compound, symmetry, system, measured, method, remark, result
trigonal Ga4SeS3, P3m1, uniaxial strain ε = +1.2% along [1-100], -, HSE06@PBE, -, calculated smallest direct gap 2.030 eV
cubic Mg2Ge, -, -, Debye temperature 363 K (300 K), DFT (LDA), -, longitudinal speed of sound in a polycrystal 6.063 km/s; transverse speed of sound in a polycrystal 3.793 km/s; elastic Debye temperature 451.6 K
orthorhombic BaPbTi2O6, Amm2, -, -, SCAN, doubtful, hole mass (harmonic mean over directions) 1.352 m_e
Mg2CrMoO8, Amm2, -2.25% uniaxial strain along [100], -, PET-OMat-S (machine-learned potential), -, volume 13 Å³/atom